TiN (Fm-3m) (in compression along [100], other stresses relaxed) was studied in DFT (r2SCAN) (remark: past the first instability in r2SCAN), where its Ti-N bond length (most elongated or least shortened bond) under a compressive strain of 12% equals 2.175 angstrom.